Simulation summary

ScRu₂Ga [P4/mmm] by r2SCAN -> electric field gradient V_zz at Sc 0.58 ×10²¹ V/m², η of the EFG at Sc 0.00, magnitude of the Sc quadrupole coupling constant 3.08 MHz, max. NQR freq. (Sc) 0.661 MHz, electric field gradient V_zz at Ru -3.87 ×10²¹ V/m², η of the EFG at Ru 0.02
Sr₆CaSn(BO₃)₆ [R3̄] by r2SCAN -> E(VB) − E(VB−1) 0.00 eV
Y₃ZnGa₁₂ [P4/mmm] by r2SCAN -> width of the hyperbolic frequency range 0.00 eV, average imaginary part of the interband relative permittivity (800–2500 nm) 73
CsEu₂I₅ [P2₁/c] by r2SCAN+rVV10 -> stiffness matrix element C46 0.1 GPa
C₁₁H₁₉NO₈ [P2₁] by r2SCAN+rVV10 -> electron effective mass along [100] 30 m_e
NbVSi₄ [P2] by r2SCAN -> modulus of rigidity 153 GPa, E-modulus 358 GPa, Poisson's coefficient ν 0.17, crystallographic density D_x 5.21 g/cm^3, modulus of hydrostatic compression 183 GPa, A_U 0.06
Lu2Hf2O7 [C2/m] by r2SCAN -> average net Bader charge per Lu atom 2.23 e, average net Bader charge per Hf atom 2.63 e, average net Bader charge per O atom -1.39 e
Sr₂Pt₄BiSb₃ [P4̄m2] by r2SCAN -> E_form -0.80 eV atom⁻¹
Cs₂CaMnBr₆ [P3̄m1] by r2SCAN+U+rVV10 -> mean atomic volume 34.1 Å3/atom
WFe₂B₄ [Immm] by r2SCAN -> largest magnetic moment from the spin density integrated over an atomic sphere 1.84 Bohr magnetons
C₃₀H₂₂Cl₄CuN₈O₄ [P1̄] by HSE06 -> calculated smallest valence-to-conduction band separation at the same k-point 2.66 eV
MgZrPd₄Zn₂ [P4/mmm] by r2SCAN -> imaginary dielectric function ε_2 (interband only) at 3 eV 13, imaginary dielectric function ε_2 (interband only) at 5 eV 6.6
Zr₂V₃Al [R3̄m] by r2SCAN -> E_form -0.14 eV atom⁻¹
C20H28Cd3N2O20 [P-1] by r2SCAN+rVV10 -> average Bader volume per N atom 11.2 Å3, average Bader volume per H atom 3.2 Å3, average Bader volume per Cd atom 14.5 Å3, average Bader volume per C atom 8.3 Å3, average Bader volume per O atom 16.5 Å3
Ta₈Pt [Fmmm] by r2SCAN -> bare conduction-electron plasma energy E_p 4.41 eV, lowest principal unscreened plasma frequency 4.20 eV, lowest bulk plasmon energy 22.07 eV, plasmonic quality factor −ε_1/ε_2 at 633 nm 0.28, solar absorptivity of the opaque material 34 %, T_lum (film thickness 10 nm) 18 %
YAgGa₃ [I4mm] by r2SCAN -> gallium 4p occupation number per atom 2.3, occupied Ga 4p band center relative to the Fermi level -3.70 eV